Formula  Space group  System  Functional  Remark  Result  measured
LaPd₂Al₃  P6/mmm, #191  -  PBE  -  DOS within ~0.2 eV of E_F 0.465 states/eV per atom  -
MnFePdNi5  Amm2  -  PBE  -  DOS within ~0.2 eV of E_F 0.707 states/eV per atom; DOS spin polarization near E_F -45.95 %; maximum spin magnetic moment on a single atom 3.452 μB  -
Hf₂S₃Se  P3m1, #156  -  PBE+D3(BJ)  doubtful  DOS within ~0.2 eV of E_F 0.117 states/eV per atom  -
PtFe₃  R-3m, #166  -  PBEsol  -  DOS within ~0.2 eV of E_F 0.922 states/eV per atom; mean Fermi speed 3.030 10⁵ m/s; DOS spin polarization near E_F -52.71 %; maximum spin magnetic moment on a single atom 2.716 μB  PtFe3 (Cu3Au type, Pm-3m): ordered moment = 2.7 μB (for Fe, 4.2 K, atomically ordered)
AgZrS₂  R3m, #160  -  PBEsol  -  DOS within ~0.2 eV of E_F 0.416 states/eV per atom; mean Fermi speed 4.584 10⁵ m/s  -
Mo₂GaC MAX phase  P6₃/mmc, #194  +2.4% (0001) biaxial strain  LDA (VWN)  -  DOS within ~0.2 eV of E_F 0.578 states/eV per atom  -
Mn₃Ni₃AsP₂  P-6, #174  +2.4% (0001) biaxial strain  PBEsol  -  DOS within ~0.2 eV of E_F 0.715 states/eV per atom; DOS spin polarization near E_F -62.71 %; maximum spin magnetic moment on a single atom 2.312 μB; strain energy 11.02 meV/atom; average in-plane stress (σ_xx + σ_yy)/2 (tensile > 0) 6.129 GPa  -
PtPd₂NiSi₄  Pm, #6  -  PBE  -  DOS within ~0.2 eV of E_F 0.302 states/eV per atom  -
PdCo₂Pt₃Ni₂  P4mm, #99  -  r²SCAN  -  DOS within ~0.2 eV of E_F 0.944 states/eV per atom; DOS spin polarization near E_F -66.46 %; maximum spin magnetic moment on a single atom 2.127 μB  -
palladium antimonide (PdSb)  P6₃/mmc, #194  from an initial WZ structure  LAK  -  DOS within ~0.2 eV of E_F 0.680 states/eV per atom; energy per atom referenced to the P63/mmc structure 192.6 meV/atom  -
TaAl  P-6m2  -  AM05  -  DOS within ~0.2 eV of E_F 0.484 states/eV per atom; mean Fermi speed 5.967 10⁵ m/s  -
La₂AuAs₃Si₃  Amm2, #38  external pressure of 1 GPa  vdW-DF-C09  -  DOS within ~0.2 eV of E_F 0.433 states/eV per atom  -
TaSi₃C₄  P3m1, #156  -  PBEsol  -  DOS within ~0.2 eV of E_F 0.355 states/eV per atom  -
vanadium monoselenide (VSe)  Fm-3m, #225  -  WC  not the ground state  DOS within ~0.2 eV of E_F 1.463 states/eV per atom; mean Fermi speed 2.023 10⁵ m/s; DOS spin polarization near E_F 84.08 %; VRH shear modulus G 19.44 GPa; Hill-averaged Young's modulus 53.98 GPa; c11 182.2 GPa  -
GaBBi₂  P3m1, #156  +0.8% (0001) biaxial strain  PBEsol+D3(BJ)  -  DOS within ~0.2 eV of E_F 0.226 states/eV per atom  -
TaAlN  P4/nmm  -  SCAN  -  DOS within ~0.2 eV of E_F 0.334 states/eV per atom  -
NbGe₃  Pm-3n, #223  -  SCAN  -  DOS within ~0.2 eV of E_F 1.013 states/eV per atom  -
Nb₂Se₃Te  -  2D sheet, +3% in-plane biaxial strain  PBE  -  DOS within ~0.2 eV of E_F 0.868 states/eV per atom; strain energy 18.87 meV/atom; average in-plane stress (tensile positive) 2.861 N/m  -
Ag₂PdPbO₄  I-4m2, #119  external pressure of 4.5 GPa  r²SCAN  -  DOS within ~0.2 eV of E_F 0.398 states/eV per atom  -
HfTi₃Si₄  Pmmm, #47  +3% (001) biaxial strain  PBEsol  -  DOS within ~0.2 eV of E_F 0.594 states/eV per atom; strain energy 14.54 meV/atom; average in-plane stress (σ_xx + σ_yy)/2 (tensile > 0) 5.049 GPa  -
Co₂ZrSi₂  I4/mmm, #139  -  PBE  -  DOS within ~0.2 eV of E_F 0.500 states/eV per atom  -
PtSn₂  P-3m1, #164  -  PBE  -  DOS within ~0.2 eV of E_F 0.454 states/eV per atom; mean Fermi speed 9.527 10⁵ m/s  -
Hf2TiCN2  I4mm  +1% biaxial strain in the (001) plane, other dimensions held  PBEsol  -  DOS within ~0.2 eV of E_F 0.328 states/eV per atom; strain energy 4.621 meV/atom; average in-plane stress (σ_xx + σ_yy)/2 (tensile > 0) 6.636 GPa  -
Ag2CoGeO4  P-3m1  +1% biaxial strain in the (10-10) plane  PBE+D3(BJ)  -  DOS within ~0.2 eV of E_F 0.312 states/eV per atom; strain energy 1.060 meV/atom; average in-plane stress (σ_xx + σ_yy)/2 (tensile > 0) 1.540 GPa  -